r2SCAN on r2SCAN+rVV10 geometries predicts that a Cl atom (bonded to Al, and to Hf of the surface) of intact adsorbed AlMe2Cl on pristine monoclinic HfO2(-111) (coverage 0.76 × 10¹⁴ cm⁻²) has a Bader charge of Cl (ground state) of -0.79 e, a Bader charge of Cl (with the core hole, counting its charge) of -0.02 e and an adsorbate's gain of Bader electrons with the core hole (which overstates the charge transfer) of 0.17.

r2SCAN on r2SCAN+rVV10 geometries gives a Cl atom (in Cl4Si2; bonded to Si; one of 4 alike) of the adsorbed product of the step O-Si(SiCl3)Cl2* + H → O-Si(SiCl3)Cl* + HCl (earlier: Si2Cl6 binds at O-H and loses Cl as HCl; SiCl3 = trichlorosilyl) on α-cristobalite SiO2(101) slab with single (Q3) silanols at a coverage of 4.9 nm⁻² (coverage 0.61 × 10¹⁴ cm⁻²) (remark: the product may have lower forms) a Bader charge of Cl (ground state) of -0.74 e, a Bader charge of Cl (with the core hole, counting its charge) of 0.03 e, an adsorbate's gain of Bader electrons with the core hole (which overstates the charge transfer) of 0.08 and a range of the initial-state Cl 2p3/2 shifts over the like atoms (highest less lowest) of 0.14 eV.

r2SCAN on r2SCAN+rVV10 geometries predicts that a Cl atom (bonded to Hf) of intact adsorbed HfCl4 on clean amorphous InGaZnO4 surface (coverage 0.86 × 10¹⁴ cm⁻²) (remark: one small patch, and a learned potential made the glass) has a Bader charge of Cl (ground state) of -0.59 e, a Bader charge of Cl (with the core hole, counting its charge) of 0.11 e and an adsorbate's gain of Bader electrons with the core hole (which overstates the charge transfer) of 0.24.

r2SCAN on r2SCAN+rVV10 geometries gives a Cl atom (in Cl3Ta; bonded to Ta) of reacted TaCl5 (split into Cl3Ta (on Mo) and 2 × Cl (on Mo)) on bare Mo(110) (coverage 0.89 per nm²) (remark: other products may be lower) a Bader charge of Cl (ground state) of -0.58 e.

r2SCAN on r2SCAN+rVV10 geometries gives a Cl atom (bonded to 2 Zn of the surface) of the adsorbed product of the step HfCl4 → HfCl3* + Cl* on wurtzite (B4) ZnO with a bare (10-10) surface (coverage 0.75 × 10¹⁴ cm⁻²) (remark: the product may have lower forms) a Bader charge of Cl (ground state) of -0.60 e, a Bader charge of Cl (with the core hole, counting its charge) of 0.07 e and an adsorbate's gain of Bader electrons with the core hole (which overstates the charge transfer) of 0.29.

r2SCAN on r2SCAN+rVV10 geometries predicts that a Cl atom (bonded to Si; one of 2 alike) of intact adsorbed SiCl2 on bare Si(100), with buckled dimers (p(2×2)) (coverage 0.85 per nm²) (remark: at best metastable, as a reacted form is lower) has a Bader charge of Cl (ground state) of -0.74 e, a Bader charge of Cl (with the core hole, counting its charge) of -0.03 e and an adsorbate's gain of Bader electrons with the core hole (which overstates the charge transfer) of 0.63.

r2SCAN on r2SCAN+rVV10 geometries gives a Cl atom (bonded to Al, and to Ru of the surface) of intact adsorbed AlMe2Cl on clean Ru(0001) surface (coverage 0.99 × 10¹⁴ cm⁻²) (remark: at best metastable, as a reacted form is lower) a Bader charge of Cl (ground state) of -0.72 e, a Bader charge of Cl (with the core hole, counting its charge) of -0.10 e and an adsorbate's gain of Bader electrons with the core hole (which overstates the charge transfer) of 0.50.

r2SCAN on r2SCAN+rVV10 geometries predicts that a Cl atom (bonded to B, and to Ir of the surface; one of 2 alike) of intact adsorbed BCl3 on Ir(111), with a quarter layer of O in fcc hollows (2×2) (coverage 0.98 per nm²) (remark: partly dissociated, with a bond stretched by over 18%; a bond of the surface opens) has a Bader charge of Cl (ground state) of -0.45 e, a Bader charge of Cl (with the core hole, counting its charge) of 0.02 e, an adsorbate's gain of Bader electrons with the core hole (which overstates the charge transfer) of 0.54 and a range of the initial-state Cl 2p3/2 shifts over the like atoms (highest less lowest) of 0.17 eV.

r2SCAN on r2SCAN+rVV10 geometries gives a Cl atom (bonded to Si, and to Al of the surface) of intact adsorbed SiCl4 on bare α-Al2O3(0001) (coverage 0.73 per nm²) (remark: at best metastable, as a reacted form is lower) a Bader charge of Cl (ground state) of -0.75 e, a Bader charge of Cl (with the core hole, counting its charge) of -0.02 e and an adsorbate's gain of Bader electrons with the core hole (which overstates the charge transfer) of 0.10.

r2SCAN on r2SCAN+rVV10 geometries gives a Cl atom (in Cl3W; bonded to W) of reacted WCl5 (split into Cl3W (on W) and 2 × Cl (on W)) on clean W(110) surface (coverage 0.88 × 10¹⁴ cm⁻²) (remark: other products may be lower) a Bader charge of Cl (ground state) of -0.58 e, a Bader charge of Cl (with the core hole, counting its charge) of 0.00 e and an adsorbate's gain of Bader electrons with the core hole (which overstates the charge transfer) of 0.86.

r2SCAN on r2SCAN+rVV10 geometries gives a Cl atom (in Cl3Si; bonded to Si) of reacted SiCl4 (split into Cl3Si (on Ti) and Cl (on Ti)) on clean (100)-oriented TiN surface (coverage 0.86 × 10¹⁴ cm⁻²) (remark: other products may be lower; a charge-transfer final state, so the main line may lie higher) a Bader charge of Cl (with the core hole, counting its charge) of -0.06 e and an adsorbate's gain of Bader electrons with the core hole (which overstates the charge transfer) of 0.54.

r2SCAN on r2SCAN+rVV10 geometries predicts that a Cl atom (in Cl4Si2; bonded to Si; Cl-Si 2.17 Å) of the adsorbed product of the step N-H* + N-Si(SiCl3)Cl2* → (N)2Si(SiCl3)Cl* + HCl (earlier: Si2Cl6 binds at N-H and loses Cl as HCl; SiCl3 = trichlorosilyl) on NH2- and NH-covered beta-phase Si3N4(0001) (6.0 and 6.0 per nm², respectively) (coverage 0.67 × 10¹⁴ cm⁻²) (remark: the product may have lower forms) has a Bader charge of Cl (ground state) of -0.76 e, a Bader charge of Cl (with the core hole, counting its charge) of 0.00 e and an adsorbate's gain of Bader electrons with the core hole (which overstates the charge transfer) of 0.16.